1. Mn-decorated (11-24)[1-100] symmetric tilt grain boundary in hcp Ru, replacing Ru, 1.55 solute atoms per nm²: DFT-PBEsol magnetic moment of the Mn impurity 3.04 μ_B